Calculated properties

Ca3Co4Ga2 [C2/m]
functional: PET-OMat-S (machine-learned potential)
cell volume per atom: 18.9 Å^3/atom